We ran HSE06 with spin-orbit coupling on gallium(III) antimonide (GaSb) and found that its inversion energy by HSE06 (negative if inverted) is 0.64 eV, its spin-orbit splitting of the valence top by HSE06 is 0.78 eV and its height of the fourfold level over the branch point by HSE06 is 0.18 eV.

We ran HSE06 with spin-orbit coupling on BiNa2K (Fm-3m) and found that its inversion energy by HSE06 (negative if inverted) is -0.07 eV, its spin-orbit splitting of the valence top by HSE06 is 1.97 eV and its height of the fourfold level over the branch point by HSE06 is -0.27 eV.